DFT results

formula; space group; functional; result
Pd5SbSe2; I4/mmm; r2SCAN+rVV10; "reflectivity for light of wavelength 450 nm 57 %; reflectivity for light of wavelength 550 nm 60 %; reflectivity for light of wavelength 633 nm 56 %; reflectivity for light of wavelength 650 nm 55 %"
monoclinic PbTe5O11; C2/c; r²SCAN; energy separation ΔE to the next valence band 0.00 eV
TiRhIn; P4/mmm; r²SCAN; magnetization M 0.0 Bohr magnetons per atom
orthorhombic V3LaO9; C2221; r2SCAN shifted to the HSE06 gap; "lowest photon energy with direct absorption coefficient α_dir ≥ 1 μm⁻¹ 4.32 eV; computed offset of the absorption onset above the band gap 0.18 eV; lowest photon energy with direct absorption coefficient α_dir ≥ 10 μm⁻¹ 4.75 eV; absorption coefficient at 589 nm from direct transitions 0.00 per μm; limiting efficiency of a 0.5-micrometre-thick solar cell based on the direct absorption spectrum 0.0 %"
orthorhombic PtSc2Si2; Immm; HSE06; computed band-gap energy 0.0 eV
BaSrAg2Sb2; P-3m1; HSE06; computed band-gap energy 0.5 eV
rhombohedral Ga2Zn15Y2; R-3m; r²SCAN; "Im ε_inter at ħω = 3 eV 22; Im ε_inter at ħω = 5 eV 5.1"
monoclinic ZrK2RbF7; Cm; r²SCAN; r²SCAN bandgap excluding SOC 7.10 eV